{"compound": "K2SnBr4", "space_group": "C2/m", "system": "(110) surface, 8.1 Å film", "method": "LDA", "ionisation energy [eV]": 6.22}